When the gas-phase protolysis Ru(EtCp)(dmpd) + N2H4 → Ru(NH2NH)(EtCp) + Hdmpd (Hdmpd: 2,4-dimethyl-1,3-pentadiene, dmpd: 2,4-dimethylpentadienyl) is calculated with ωB97M-V//ωB97X-D3(BJ) (remark: this method missed its lab check on activation energies; the saddle lies below the separated products), the ΔH‡(298 K) relative to separated reactants on the singlet surface is 88.7 kJ/mol.

We ran r²SCAN-D4//PBE0-D3(BJ) on the gas-phase reaction Zr(OiPr)4 + H2O → Zr(OH)(OiPr)3 + iPrOH (remark: not checked against measurements; the saddle lies below the separated products; the reactants first form a complex; the barrier from the reactants' complex may be much higher) and found that its ΔH^‡ at 298 K for one step, referenced to isolated reactants is -23.5 kJ/mol.

When the gas-phase reaction Sc(OMe)3 → ScH(OMe)2 + HCHO is calculated with ωB97M-V//PBE0-D3(BJ) (remark: not checked against measurements; the saddle lies below the separated products), the single-step barrier height in enthalpy at 298 K is 180.2 kJ/mol, the Gibbs free energy of activation at 298 K and 1 bar (one step) is 184 kJ/mol, the Gibbs free energy of activation at 500 K and 1 bar (one step) is 185 kJ/mol and the Gibbs free energy of activation at 700 K and 1 bar (one step) is 185 kJ/mol.

We ran CCSD(T)//PBE0-D3(BJ) on the gas-phase reaction Si(CH3)3(OC(CF3)(CHC(CF3)(O))) → Si(CH2)(CH3)(OC(CF3)(CHC(CF3)(O))) + CH4 (remark: the same calculation in ωB97M-V missed its lab check on main-group barriers) and found that its activation enthalpy of an individual reaction step at 298 K is 353.3 kJ/mol.

When the gas-phase protolysis Ir(MeCp)(cod) + CH3OH → Ir(CH3O)(cod) + MeCpH (MeCpH: 1-methylcyclopentadiene, cod: 1,5-cyclooctadiene) is calculated with r²SCAN-D4//ωB97X-D3(BJ) (remark: the same calculation in ωB97M-V missed its lab check on activation energies; the saddle lies below the separated products; part of the path wasn't followed, so the barrier may be higher), the ΔH‡(298 K) relative to separated reactants on the singlet surface is 70.9 kJ/mol.

We ran PBE0-D3(BJ) on the gas-phase reaction Si(NEt2)4 → SiH(NEt2)3 + EtN=CHMe (remark: not checked against measurements) and found that its single-step barrier height in enthalpy at 298 K is 316.1 kJ/mol and its Δ‡S (one step, 298 K, 1 bar) is 1 J/(mol K).

When the gas-phase reaction TiEt4 + H2O → TiEt3(OH) + C2H6 is calculated with ωB97M-V//PBE0-D3(BJ) (remark: not checked against measurements; the barrier from the reactants' complex may be much higher), the ΔH^‡ at 298 K for one step, referenced to isolated reactants is 9.7 kJ/mol, the apparent Gibbs free energy barrier of the single step at 298 K and 1 bar, relative to infinitely separated reactants is 65 kJ/mol, the apparent Gibbs free energy barrier of the single step at 500 K and 1 bar, relative to infinitely separated reactants is 100 kJ/mol and the apparent Gibbs free energy barrier of the single step at 700 K and 1 bar, relative to infinitely separated reactants is 136 kJ/mol.

When the gas-phase reaction BiH2(NHMe) → BiH3 + HN=CH2 is calculated with CCSD(T)//PBE0-D3(BJ) (remark: not checked against measurements), the single-step barrier height in enthalpy at 298 K is 286.2 kJ/mol.

When the gas-phase reaction BMe2Et → BHMe2 + C2H4 is calculated with ωB97M(2)//ωB97M-V (remark: the same calculation in ωB97M-V missed its lab check), the single-step barrier height in enthalpy at 298 K is 149.2 kJ/mol.

When the gas-phase reaction Sc(OEt)3 + H2O → Sc(OH)(OEt)2 + EtOH is calculated with ωB97M-V//PBE0-D3(BJ) (remark: not checked against measurements; the saddle lies below the separated products; the reactants first form a complex; the barrier from the reactants' complex may be much higher), the ΔH^‡ at 298 K for one step, referenced to isolated reactants is -70.3 kJ/mol, the apparent Gibbs free energy barrier of the single step at 298 K and 1 bar, relative to infinitely separated reactants is -18 kJ/mol, the apparent Gibbs free energy barrier of the single step at 500 K and 1 bar, relative to infinitely separated reactants is 18 kJ/mol and the apparent Gibbs free energy barrier of the single step at 700 K and 1 bar, relative to infinitely separated reactants is 53 kJ/mol.

We ran PBE0-D3(BJ) on the gas-phase reaction In(OMe)3 + H2O → In(OH)(OMe)2 + MeOH (remark: not checked against measurements; the saddle lies below the separated products; the reactants first form a complex; the barrier from the reactants' complex may be much higher) and found that its ΔH^‡ at 298 K for one step, referenced to isolated reactants is -58.6 kJ/mol and its ΔS^‡ of the elementary step at 298 K and 1 bar, vs. separated reactants is -151 J/(mol K).

When the gas-phase reaction TiCp(NMe2)3 + H2O → TiCp(NMe2)2(OH) + HNMe2 is calculated with ωB97M(2)//PBE0-D3(BJ) (remark: not checked against measurements; the barrier from the reactants' complex may be much higher), the ΔH^‡ at 298 K for one step, referenced to isolated reactants is 23.3 kJ/mol.

When the gas-phase reaction AlH2(CH3) → Al(CH3) + H2 is calculated with optB88-vdW//PBE0-D3(BJ) (remark: the same calculation in ωB97M-V missed its lab check on main-group barriers), the activation enthalpy of an individual reaction step at 298 K is 251.7 kJ/mol.

When the gas-phase reaction Nb(NMe2)5 → NbH(NMe2)4 + MeN=CH2 is calculated with ωB97M(2)//PBE0-D3(BJ) (remark: not checked against measurements; the saddle lies below the separated products), the single-step barrier height in enthalpy at 298 K is 149.3 kJ/mol.

We ran CCSD(T)//PBE0-D3(BJ) on the gas-phase reaction Zr(vinyl)(NMe2)3 → ZrH(NMe2)3 + C2H2 (remark: not checked against measurements) and found that its single-step barrier height in enthalpy at 298 K is 185.5 kJ/mol.

When the gas-phase reaction AlCl2(NiPr2) → AlCl2(NHiPr) + propene is calculated with r²SCAN-D4//PBE0-D3(BJ) (remark: not checked against measurements), the single-step barrier height in enthalpy at 298 K is 277.2 kJ/mol.

When the silylation channel of the gas-phase AlF3 + SiH2Cl2 reaction leading to Al(SiHCl2)F2 + HF is calculated with PBE0-D3(BJ)//ωB97X-D3(BJ) (remark: not checked against measurements; the saddle lies below the separated products), the ΔH‡(298 K) relative to separated reactants on the singlet surface is 147.6 kJ/mol.

When the gas-phase reaction NbF5 + N2H4 → Nb(NH2NH)F4 + HF is calculated with ωB97M-V//ωB97X-D3(BJ) (remark: this method missed its lab check on activation energies; the saddle lies below the separated products), the ΔH‡(298 K) relative to separated reactants on the singlet surface is 11.4 kJ/mol.

When the protolytic cleavage of a ligand from TiF4 by HN(CH3)2 yielding Ti(N(CH3)2)F3 and HF in the gas phase is calculated with ωB97M-V//ωB97X-D3(BJ) (remark: this method missed its lab check on activation energies; the saddle lies below the separated products), the ΔH‡(298 K) relative to separated reactants on the singlet surface is 60.1 kJ/mol.

When the gas-phase reaction Sb(NMe2)3 + H2O → Sb(NMe2)2(OH) + HNMe2 is calculated with ωB97M(2)//PBE0-D3(BJ) (remark: not checked against measurements; the barrier from the reactants' complex may be much higher), the ΔH^‡ at 298 K for one step, referenced to isolated reactants is 22.8 kJ/mol.

When the gas-phase reaction Ba(iPr-amd)2 + H2O → Ba(OH)(iPr-amd) + HiPr-amd (iPr-amd: N,N'-diisopropylacetamidinato) is calculated with ωB97M(2)//PBE0-D3(BJ) (remark: not checked against measurements; the saddle lies below the separated products; the reactants first form a complex; the barrier from the reactants' complex may be much higher), the ΔH^‡ at 298 K for one step, referenced to isolated reactants is -68.6 kJ/mol.

We ran PW6B95-D3(BJ)//ωB97X-D3(BJ) on the gas-phase reaction MoOCl4 + B(OH)(OSiH3)2 → MoO(OB(OSiH3)2)Cl3 + HCl (second reactant: a molecular model of boron's hydroxyl; surface modeled: silica) (remark: not checked against measurements) and found that its ΔH‡(298 K) relative to separated reactants on the singlet surface is 28.2 kJ/mol.

We ran ωB97M-V//ωB97X-D3(BJ) on the homogeneous gas reaction in which RhCl(CO)2 oxidatively adds CH3OH to afford RhH(CH3O)Cl(CO)2 (remark: this method missed its lab check on activation energies) and found that its ΔH‡(298 K) relative to separated reactants on the singlet surface is 74.8 kJ/mol.

When the gas-phase oxygen atom transfer reaction MoO2Cl2 + CO → MoOCl2 + CO2 is calculated with ωB97M-V//ωB97X-D3(BJ) (remark: this method missed its lab check on activation energies), the ΔH‡(298 K) relative to separated reactants on the singlet surface is 130.6 kJ/mol.

When the gas-phase reaction Ni(EtCp)2 + H2 → Ni(EtCp)H + EtCpH is calculated with r²SCAN-D4//PBE0-D3(BJ) (remark: not checked against measurements; the saddle lies below the separated products; oxidative addition wasn't searched), the ΔH^‡ at 298 K for one step, referenced to isolated reactants is 134.2 kJ/mol.

When the abstraction SiH2(CH3)2(g) + OH(g) → SiH(CH3)2(g) + H2O(g) is calculated with PBE0-D3(BJ)//ωB97X-D3(BJ) (remark: the same calculation in ωB97M-V missed its lab check on activation energies), the activation enthalpy at 298 K relative to the separated reactants on the doublet surface is -8.8 kJ/mol.

When the abstraction SiH(CH3)3(g) + OH(g) → Si(CH3)3(g) + H2O(g) is calculated with CCSD(T)//ωB97X-D3(BJ) (remark: the same calculation in ωB97M-V missed its lab check on activation energies), the activation enthalpy at 298 K relative to the separated reactants on the doublet surface is -7.1 kJ/mol.

When the gas-phase reaction InH2(NHMe) → InH + MeNH2 is calculated with ωB97M-V//PBE0-D3(BJ) (remark: not checked against measurements), the single-step barrier height in enthalpy at 298 K is 211.0 kJ/mol, the Gibbs free energy of activation at 298 K and 1 bar (one step) is 209 kJ/mol, the Gibbs free energy of activation at 500 K and 1 bar (one step) is 209 kJ/mol and the Gibbs free energy of activation at 700 K and 1 bar (one step) is 209 kJ/mol.

We ran r²SCAN-D4//PBE0-D3(BJ) on the gas-phase reaction SiMe3Cl + HF → SiMe2FCl + CH4 (remark: not checked against measurements; the barrier from the reactants' complex may be much higher) and found that its ΔH^‡ at 298 K for one step, referenced to isolated reactants is 116.7 kJ/mol.

When the gas-phase reaction TeH(NEtMe) → TeH(NHMe) + C2H4 is calculated with PBE0-D3(BJ) (remark: not checked against measurements), the single-step barrier height in enthalpy at 298 K is 251.3 kJ/mol and the Δ‡S (one step, 298 K, 1 bar) is 3 J/(mol K).

We ran CCSD(T)//ωB97X-D3(BJ) on the abstraction GeCl4(g) + H(g) → GeCl3(g) + HCl(g) (remark: the same calculation in ωB97M-V missed its lab check on activation energies; its basis overbinds saddles with such heavy atoms, so the barrier is probably too low) and found that its activation enthalpy at 298 K relative to the separated reactants on the doublet surface is 47.2 kJ/mol.

We ran ωB97M-V//ωB97X-D3(BJ) on the exchange reaction TiCl4(g) + SiH(CH3)3(g) → TiHCl3(g) + SiCl(CH3)3(g) (remark: not checked against measurements) and found that its ΔH‡(298 K) relative to separated reactants on the singlet surface is 97.6 kJ/mol.